formula; space group; system; functional; remark; result
Ru(0001) with a quarter monolayer of atomic oxygen adsorbed at hcp hollows in a (2×2) arrangement; -; Si atom (bonded to 2 F, and to O and Ru of the surface) of intact adsorbed SiF2, adsorbed at an areal density of 0.99/nm²; r2SCAN on r2SCAN+rVV10 geometries; a bond of the surface opens; "Bader effective charge of silicon in the ground state 2.52 e; q_Bader(Si) with the core hole (hole charge included) 2.26 e; Bader electron gain ΔN of the adsorbate in response to core ionization (overestimates the transferred charge) 1.10"
zirconium silicate; I41/amd; Y replacing Zr (Y_Zr), charge -1, atom: Si with 4 O at 1.61 to 1.63 Å, 3.0 Å from the defect; r²SCAN; -; "ground-state partial charge on silicon from Bader analysis 3.19 e; Δq_Bader(Si) relative to the pristine bulk 0.00 e"
clean (111) surface of aluminum; -; "Si atom (in Cl2HSi; bonded to H and 2 Cl, and to Al of the surface) of reacted SiHCl3 (split into Cl2HSi (on Al) and Cl (on Al)), adsorbed at an areal density of 0.91/nm²"; r2SCAN on r2SCAN+rVV10 geometries; other products may be lower; "Bader effective charge of silicon in the ground state 1.43 e; q_Bader(Si) with the core hole (hole charge included) 0.97 e; Bader electron gain ΔN of the adsorbate in response to core ionization (overestimates the transferred charge) 0.64"
pristine (001) facet of C54-type TiSi2; -; "surface Si atom (bonded to Si and 4 Ti, and to Mo of the adsorbate; 0.1 Å below the adsorbate-free surface's top heavy atom; one of 2 alike) beside intact adsorbed MoCl5, adsorbed at an areal density of 0.64/nm²"; r2SCAN on r2SCAN+rVV10 geometries; "the thin slab distorts; the surface is metastable, as it has a lower form; at best metastable, as a reacted form is lower"; "Bader effective charge of silicon in the ground state -0.36 e; q_Bader(Si) with the core hole (hole charge included) -0.99 e"
a-HfO2 functionalized with OH at 6.7 groups/nm²; -; Si atom (bonded to 3 Cl and Si) of intact adsorbed Si2Cl6, adsorbed at an areal density of 0.84/nm²; r2SCAN on r2SCAN+rVV10 geometries; "one small patch, and a learned potential made the glass; at best metastable, as a reacted form is lower"; "Bader effective charge of silicon in the ground state 1.91 e; q_Bader(Si) with the core hole (hole charge included) 1.37 e; Bader electron gain ΔN of the adsorbate in response to core ionization (overestimates the transferred charge) 0.13"
bare 4H-SiC(11-20); -; "surface Si atom (bonded to 3 C, and to N of the adsorbate; level with the adsorbate-free surface's top heavy atom; one of 3 alike) beside intact adsorbed Hf(NMe2)4, adsorbed at an areal density of 0.93/nm²"; r2SCAN on r2SCAN+rVV10 geometries; partly dissociated, with a bond stretched by over 18%; "Bader effective charge of silicon in the ground state 2.81 e; q_Bader(Si) with the core hole (hole charge included) 1.98 e; difference between the highest and lowest initial-state Si 2p3/2 shifts of like atoms 0.33 eV"
alpha-quartz silica; P3221; pair made of Li in an interstitial position and Ge replacing Si (Li_i–Ge_Si), q = +1; r²SCAN; -; "Si Bader charge (one atom, 3.8 Å from the defect center) 3.25 e; Si Bader charge (one atom, 4.3 Å from the defect center) 3.25 e"